- Ag2BeSiTe4 [I-4]: HSE06 calculated band gap 1.70 eV
- zirconium(IV) silicate [Ia-3d]: PBEsol bulk elastic modulus 167 GPa [measured: ZrSiO4 (phase not stated): bulk modulus = 228 GPa]
- Y3Cu4Si4 [Immm], (121) surface: r²SCAN WF 3.90 eV
- Ba2C3 [C2/m], (001) surface: the study of adsorption in HSE06+D4 (starting from r2SCAN's structures) oxygen adsorption energy E_ads at the HSE06-D4 level 0.01 eV, sulfur adsorption energy E_ads at the HSE06-D4 level -1.78 eV, HSE06-D4 adsorption energy of O relative to that of S 1.79 eV
- Mg3Ga2Te4O18 [R32], (0001) surface: r²SCAN ionization potential (IP) 8.07 eV
- Ag2HgSiS4 [I-42m]: r²SCAN mean atomic volume 22.4 A^3/atom
- K2ZnSnO4 [I-4]: HSE06 magnetic moment 0.00 Bohr magnetons per atom
- Ni2PdIrO8 [Cmm2]: r²SCAN mean atomic volume 9.8 A^3/atom
- Al4RhF15 [R-3], (10-11) surface: r²SCAN (remark: may be polar) γ_surf 1.23 J/m²
- HgIn2(P2S6)2 [P2]: HSE06 bandgap calculated with spin–orbit coupling (SOC) 2.18 eV
- Hf11Nb5N16 [P-6m2]: r²SCAN magnetic moment 0.00 Bohr magnetons per atom
- Pd2P [Pa-3]: r²SCAN formation energy per atom -0.31 eV per atom
- ZrC53 [F-43m]: HSE06 formation energy per atom 0.33 eV per atom
- BeSiP2 [P-4m2]: r²SCAN calculated band gap 1.21 eV
- Rb2Zn2O3 [P21/m]: HSE06 calculated band gap 2.95 eV
- half-Heusler TiPtGe [F-43m]: r²SCAN bulk elastic modulus 167 GPa